N₃Nb₂Ta (P6̄m2), +3% biaxial strain in the (0001) plane, other dimensions held; PET-OMat-S (machine-learned potential); strain energy per atom 44.60 meV/atom; average in-plane stress (tensile positive) 19.93 GPa